Simulation summary

According to r²SCAN, the Ru-Pd compound Ru5Pd2 [R-3m] has a shear elastic modulus of 121 GPa and a Young's modulus E of 318 GPa.
According to r²SCAN, Ac3SnS2 (actinium tin sulfide) [Pmma] has a shear elastic modulus of 33 GPa and a Young's modulus E of 84 GPa.
According to r²SCAN, zirconium monosilicide (ZrSi) [I4_1/amd] has a shear elastic modulus of 96 GPa and a Young's modulus E of 237 GPa.
According to r²SCAN, Mo3ReC2 (molybdenum rhenium carbide) [P-6m2] has a shear elastic modulus of 110 GPa and a Young's modulus E of 297 GPa.